- Pt (Fm-3m), free-standing [100] nanowire (d = 0.63 nm), 8 atoms per unit cell, T = 300 K, transport along the wire axis: r²SCAN on rescaled PBEsol geometries (remark: not checked against measurements; very sensitive to the Fermi level) ballistic conductance (Fermi level shifted by -0.2 eV) 4.74 G₀, ballistic conductance (Fermi level shifted by -0.1 eV) 4.68 G₀, ballistic conductance (Fermi level shifted by +0.1 eV) 2.80 G₀, ballistic conductance (Fermi level shifted by +0.2 eV) 5.36 G₀
- gas-phase ion-pair formation e⁻ + GaH3(py) → GaH3⁻ + pyridine⁺ + e⁻, py: pyridine: CCSD(T)//ωB97X-D3(BJ) (remark: not checked against measurements) thermochemical threshold energy at 0 K 9.88 eV
- clean (110) facet of W, octylphosphonic acid adsorbed, lateral cell area: 1.48 nm²: transition-state theory on rev-vdW-DF2//r²SCAN+rVV10 (remark: this method missed its lab check on desorption; crowded by its periodic images) Arrhenius activation energy of molecular desorption (250 °C) 2.14 eV, log10 of the rate constant of molecular desorption in s⁻¹ (150 °C) -4.6, log10 of the rate constant of molecular desorption in s⁻¹ (250 °C) 0.3, log10 of the rate constant of molecular desorption in s⁻¹ (350 °C) 3.6, log10 of the rate constant of molecular desorption in s⁻¹ (450 °C) 6.0
- amorphous Al2O3 with 7.2 OH per nm², carrying the product of O-H* + Mo(NMe2)4 → O-Mo(NMe2)3* + HNMe2, reaction Mo(NMe2)3* + H2 → MoH(NMe2)2* + HNMe2, 1.11 nm² cell: optB88-vdW//r²SCAN+rVV10 (remark: not checked against measurements; a spin crossing wasn't calculated; a structure isn't fully relaxed; one patch of a glass that a learned potential made; the path was followed in a higher electronic state; the precursor's own reaction is doubtful; the slab has a lower form) transition-state energy (relative to the separated reactants) 0.63 eV, largest barrier from a minimum on the path itself 0.76 eV
- the Σ3 (11-1)/(-1-15)[1-10] asymmetric tilt grain boundary in fcc Al: r²SCAN + Landauer transport (remark: this method missed its lab check) specific resistance 0.239 fΩ m², mean electron reflection probability (incident from the (11-1) grain) 23.6 %, mean electron reflection probability (incident from the (-1-15) grain) 27.1 %, Landauer conductance per area 1.062 ×10¹⁵ S/m²
- an antiparallel bilayer of HfS2 sliding from AbC AcB to AbC BaC stacking, under a vertical pressure of 2 GPa, sites lettered from the bottom, anions in capitals: DFT-LDA (remark: not checked against measurements) 2D elastic constant C11 of one layer 86.6 N/m, 2D elastic constant C12 of one layer 15.0 N/m
- Be-Si co-doped wurtzite AlN with 4.17% Be and 4.17% Si on the cation sites, cell and ions relaxed to zero stress, single Al44Be2Si2N48 SQS cell: r²SCAN (remark: the same calculation in r2SCAN+rVV10 missed its lab check) optical permittivity perpendicular to c 4.19, optical permittivity along c 4.39
- Al0.83Sc0.17N (wurtzite), Gd content 16.7% of cation sites, zero external stress, random alloy modelled by one Al32Sc8Gd8N48 SQS, no domain walls: r²SCAN+rVV10 clamped-ion piezoelectric constant e33 -0.54 C/m², internal-strain part of the piezoelectric constant e33 2.61 C/m², clamped-ion elastic constant C33 362 GPa
- amorphous phase of In-Ga-Zn-O with 2:1:1 cation stoichiometry, O atom (bonded to 2 In and 1 Zn at 1.83 to 2.17 Å), pristine structure from quench run 1: r²SCAN with semicore states (remark: such values missed their lab check; a learned potential made the glass) quadrupole coupling C_Q of ¹⁷O 4.76 MHz
- transition state of the gas-phase oxidative addition Ir(acac)(cod) + NH3 → IrH(acac)(NH2)(cod), singlet path; acac: acetylacetonate, cod: 1,5-cyclooctadiene: ωB97X-D3(BJ) N-H distance (breaking bond) 1.50 Å, N-H Mayer bond order (breaking bond) 0.37, Ir-N distance (forming bond) 2.08 Å, Ir-N Mayer bond order (forming bond) 0.63, Ir-H distance (forming bond) 1.62 Å, Ir-H Mayer bond order (forming bond) 0.59
- bare β-Si3N4(0001), O atom (bonded to O, and to N of the surface) of intact adsorbed O2, coverage 0.67 per nm²: PBEsol ΔSCF on r²SCAN+rVV10 geometries (remark: its lab check passed, but had no case like this; the surface is metastable, as it has a lower form; at best metastable, as a reacted form is lower; less sure, as electrons probably drifted into a level that the hole pulls down) core-level O 1s binding energy (from the vacuum level of the adsorbate-free surface, calibrated to one measured line) 539.65 eV
- low-density a-InGaZnO4 (ρ = 4.75 g/cm³), O atom (bonded to 2 In and 1 Zn; 2.94 Å from the defect) at an O vacancy holding two H (charge +2; as one H on metal and a hydroxyl; the missing O was bonded to 2 In, 1 Ga and 1 Zn; nearest metals Zn at 2.0 Å, Ga at 2.1 Å, In at 2.6 Å, In at 2.7 Å and Ga at 3.3 Å): r²SCAN (remark: not checked against measurements; a learned potential made the glass; without the cell's charged background, about 0.2 eV higher per unit of positive charge; with the core hole its sign may differ) initial-state O 1s binding-energy shift (relative to its element's mean in the defect-free film) 0.78 eV, initial-state O 1s binding-energy shift (relative to the same atom without the defect) 0.81 eV
- Mo3Al8 (C2/m): optB88-vdW//rev-vdW-DF2 (remark: not checked against measurements) harmonic free energy of formation at 200 °C -0.298 eV/atom, harmonic free energy of formation at 300 °C -0.292 eV/atom, harmonic free energy of formation at 400 °C -0.286 eV/atom
- gas-phase reaction WCl6 + H2O → WCl5(OH) + HCl: transition-state theory on PBE0-D3(BJ) (remark: not checked against measurements; the barrier from the reactants' complex may be much higher) log10 of the rate per molecule in s⁻¹ under 100 Pa of the co-reactant (200 °C) -6.1, log10 of the rate per molecule in s⁻¹ under 100 Pa of the co-reactant (300 °C) -4.4, log10 of the rate per molecule in s⁻¹ under 100 Pa of the co-reactant (400 °C) -3.2
- cubic GaP, N incorporated on the P sublattice (NP), charge q = 0, n_def = 1×10²⁰ cm⁻³: PBEsol (partly with r²SCAN force constants) + T-matrix and Boltzmann transport (remark: the same calculation in r2SCAN missed its lab check) mean phonon-defect scattering rate from the force-constant change alone (0.5 THz) 0.0015 ns⁻¹, mean phonon-defect scattering rate from the force-constant change alone (1 THz) 0.036 ns⁻¹, mean phonon-defect scattering rate from the force-constant change alone (1.5 THz) 0.35 ns⁻¹, mean phonon-defect scattering rate from the force-constant change alone (2 THz) 2.4 ns⁻¹, mean phonon-defect scattering rate from the force-constant change alone (3 THz) 47 ns⁻¹
- clean (100) surface of TiN, bis(cyclopentadienyl)ruthenium adsorbed on a full inhibitor layer of butanethiol (bound by BuSH → C4H9S* + ½ H2; 5.6 per nm²), less one molecule per cell,, lateral cell area: 1.78 nm²: r²SCAN+rVV10 (remark: the reference layer relaxed to a lower form) shortest distance from the molecule's H to an inhibitor's C 2.72 Å, height of the precursor's Ru above the undisturbed layer's top heavy atom 2.8 Å, net Bader charge of the adsorbed molecule 0.02 e
- gas-phase reaction GaH2(OtBu) → GaH + tBuOH: CCSD(T)//PBE0-D3(BJ) (remark: not checked against measurements) reaction enthalpy at 298 K 123.7 kJ/mol
- amorphous In-Zn oxide (In:Zn = 1:1), Zn atom (bonded to 4 O at 1.89 to 2.04 Å) (the lower in coupling of 2 such), defect-free, quenched sample 1: HSE06 on r²SCAN geometries (remark: such values missed their lab check; a learned potential made the glass) quadrupole coupling C_Q of ⁶⁷Zn -24.6 MHz
- Ir (Fm-3m), under uniaxial tension along [100], all other stress components relaxed: r²SCAN (remark: past the first instability in r2SCAN) strain energy (at 12.5% tensile strain) 275.4 meV/atom, strain energy (at 15% tensile strain) 372.3 meV/atom, strain energy (at 17.5% tensile strain) 474.0 meV/atom, strain energy (at 20% tensile strain) 577.8 meV/atom, strain energy (at 22.5% tensile strain) 681.9 meV/atom, strain energy (at 25% tensile strain) 785.1 meV/atom
- gaseous Ir(C5Me5)(CO)2: ωB97M-V//PBE0-D3(BJ) ground-state spin multiplicity 1
- pseudomorphic Nb overlayer on Ir(110): rev-vdW-DF2 (remark: the same calculation in r2SCAN+rVV10 missed its lab check on wetting) energy per atom to add monolayer 1 from the unstrained bulk metal (negative if it wets) -1.06 eV, energy per atom to add monolayer 2 from the unstrained bulk metal 0.29 eV, energy per atom to add monolayer 3 from the unstrained bulk metal 0.14 eV, change in surface energy from the first monolayer, against the bulk metal -1.62 J/m², energy per atom to bury the first monolayer under the substrate's top layer -0.49 eV
- H interstitial near the Si3N4–Si(001) interface, 8.5 Å into the Si from interface 1, bonded to 2 Si at charge +1, bonded to 1 Si at charge -1: r²SCAN (remark: one site in one model; the same calculation in HSE06 missed its lab check) effective correlation energy U (charge 0) -0.05 eV
- β-Ga2O3 (C2/m), H-vacancy pair (H(i)–v(Ga)), charge -1, at a 4-fold site of Ga, Cs symmetry, local vibrational mode: the 2nd highest of 2, a bend or wag of H across its bond to O: r²SCAN harmonic wavenumber 930 cm-1, harmonic wavenumber (¹⁸O in place of ¹⁶O at an O 0.97 Å from the defect's H) 924 cm-1
- the third transition state in the aqueous cleavage of the Si-O bond of Si(OH)3-OAl(OH)2(H2O) (a cluster model of a silicate of Al) by water (helped by H3PO4), 3 further explicit waters, etchant at 1 mol/L, associative path; at this point: H transfer: B3LYP-D4/C-PCM Si-O distance (bond to the leaving group) 1.903 Å, magnitude of the imaginary frequency 265 cm-1